DFT results

SrPd2P2 [P4/mmm] by r²SCAN => bulk resistivity at room temperature 29.6 μΩ cm
face-centered cubic Ir, uniaxially strained by -2.25% along [111] by r²SCAN => bulk resistivity at room temperature 4.5 μΩ cm; vs experiment: unstrained Ir (Fm-3m): resistivity = 5.29 μΩ cm (291 K)